| compound | case | functional | remark | result |
|---|---|---|---|---|
| Ru(dmbd)(CO) adsorbed on Ru(10-15) | dmbd: 2,3-dimethylbutadiene | RPBE//rev-vdW-DF2 | the same calculation in rev-vdW-DF2 missed its lab check | energy of formation from Ru(s), CH₄(g), H₂O(g) and H₂(g) 6.74 eV |
| RhCp adsorbed on Rh(211) | - | r2SCAN+rVV10//rev-vdW-DF2 | the same calculation in rev-vdW-DF2 missed its lab check; the slab's lower magnetic state isn't used | energy of formation from Rh(s), CH₄(g) and H₂(g) 4.19 eV |
| a-In-Zn-O (In:Zn = 1:1) containing an Cl_i defect | site where the -1 charge state is a chloride anion, Cl coordinated to three Zn atoms at 2.33, 2.61 and 2.72 Å, EF at the conduction band edge, with respect to 1/2 Cl₂ | HSE06 | a learned potential made the glass; not checked against measurements; one site in one model | formation energy at charge -1 -0.30 eV |
| atomic N adsorbed on Si-terminated IrSi(011) (axes b < a < c) | - | RPBE//rev-vdW-DF2 | the same calculation in rev-vdW-DF2 missed its lab check | formation energy ΔEf with respect to gaseous NH₃ and H₂ 1.93 eV |
| SiI(ads) on TaSi₂(101̄2) with Si termination | - | optB88-vdW//rev-vdW-DF2 | the same calculation in rev-vdW-DF2 missed its lab check | ΔEf (vs. SiH₄(g), HI(g), H₂(g)) -1.56 eV |
| CH₃CCHC(CH₃)O on Co/Si-terminated CoSi(100) | - | optB88-vdW//rev-vdW-DF2 | the same calculation in rev-vdW-DF2 missed its lab check | ΔEf (vs. CH₄(g), H₂O(g), H₂(g)) 3.99 eV |
| SiCl₂N(CH₃)₂ on Si-terminated MnP-type RhSi(011), axes b < a < c | - | RPBE//rev-vdW-DF2 | the same calculation in rev-vdW-DF2 missed its lab check | formation energy against CH₄(g), NH₃(g), SiH₄(g), HCl(g) and H₂(g) -0.20 eV |
| one F atom replacing one O atom in a-InGaZnO₄ at a reduced density of 4.75 g/cm³ | Fermi level at the conduction band edge, reference states ½F₂ and ½O₂, oxygen site with original nearest neighbors Ga (1.82 Å) and In (2.15, 2.16 Å) | HSE06 | a learned potential made the glass; not checked against measurements; one site in one model; includes a lasting rearrangement of the glass | formation energy at charge -1 -0.45 eV |
| self-trapped holes (a peroxide at charge +2) in amorphous Ga-Zn oxide (Ga:Zn = 5:1) | on atoms within a few Å of an O site at the top of the valence band, originally bonded to Ga at 1.83 Å, Ga at 1.84 Å, Zn at 2.01 Å, Fermi level at the conduction band minimum, against the perfect film | HSE06 (relaxed in HSE06) | a learned potential made the glass; not checked against measurements, and a related check on crystals missed; one site in one model | formation energy at charge +2 5.33 eV |
| chlorine substituting for oxygen in amorphous indium gallium zinc oxide (In:Ga:Zn = 2:1:1) | EF = EC, relative to ½Cl₂ and ½O₂, O site with neighbors Ga (1.86 Å), Ga (1.88 Å), Zn (2.10 Å) and In (2.14 Å) in the pristine host | r2SCAN | a learned potential made the glass; not checked against measurements; one site in one model | formation energy at charge +1 2.54 eV |
| CHC/Mo(111) adsorption system | - | optB88-vdW//rev-vdW-DF2 | the same calculation in rev-vdW-DF2 missed its lab check | formation energy ΔEf with respect to gaseous CH₄ and H₂ 1.42 eV |
| N on O's site in amorphous In-Ga-Zn oxide (In:Ga:Zn = 5:1:3) | at an O site originally bonded to Zn at 1.99 Å, In at 2.08 Å, Zn at 2.12 Å, In at 2.19 Å, Fermi level at the conduction band minimum, against ½N2 and ½O2 | HISS | a learned potential made the glass; not checked against measurements, and a related check on crystals missed; one site in one model; may include the glass's own relaxation | formation energy at charge +1 5.68 eV; formation energy at charge -1 3.77 eV |
| F on O's site in amorphous In-Ga oxide (In:Ga = 1:1) | at an O site originally bonded to In at 2.05 Å, In at 2.06 Å, In at 2.09 Å, Fermi level at the conduction band minimum, against ½F2 and ½O2 | HSE06 (relaxed in HSE06) | a learned potential made the glass; not checked against measurements; one site in one model; the ion has left its site, so it's more like an interstitial near a neutral vacancy | formation energy at charge -1 0.32 eV |
| CCO adsorbed on Ir(111) precovered with 3.9 CO per nm² | 1.03 nm² cell | RPBE//rev-vdW-DF2 | the same calculation in rev-vdW-DF2 missed its lab check on clean surfaces | ΔEf (vs. CH₄(g), H₂O(g), H₂(g)) 3.70 eV; change in adsorbate binding energy from the clean surface (positive = weakened, negative = strengthened) 0.34 eV |
| Al(dmap) adsorbed on Al-terminated θ-CuAl2(001) | dmap: 1-dimethylamino-2-propoxide | RPBE//rev-vdW-DF2 | the same calculation in rev-vdW-DF2 missed its lab check | ΔEf (vs. Al(s), CH₄(g), H₂O(g), NH₃(g), H₂(g)) 4.56 eV |
| N₂ molecule at an interstitial site in amorphous InGaZnO with an In:Ga:Zn ratio of 2:1:3 | void-adjacent site where it sits as molecular N₂ in charge state 0, neither N bonded to a metal, EF at the CBM, relative to N₂ gas | HSE06 | a learned potential made the glass; not checked against measurements; without dispersion; one site in one model | formation energy at charge 0 0.91 eV |